Within harmonic transition-state theory on r²SCAN+rVV10//rev-vdW-DF2, the reaction Ru(cymene)(chd)* + O* → Ru(cyclo[C(C(CH3)2)CHCHC(CH3)CHCH])(chd)* + OH* on Ru(0001) (chd: 1,3-cyclohexadiene, cymene: p-cymene) (remark: the same calculation in rev-vdW-DF2 missed its lab check on barriers; a bond is so stretched that an adsorbate may be little more than its pieces) is found to have a log₁₀(k_−1/s⁻¹), reverse step, per site with θ = 1 for each reacting adsorbate, T = 300 °C of -14.3.
Within harmonic transition-state theory on rev-vdW-DF2, the bond scission of adsorbed Mo(C2H5)F5 that gives Mo(C2H4)F5* and H* on molybdenum (110) (remark: this method missed its lab check on barriers; only an estimate, as no saddle converged; a reactant or product has no intact minimum) is found to have a log₁₀(k_−1/s⁻¹), reverse step, per site with θ = 1 for each reacting adsorbate, T = 300 °C of 4.8.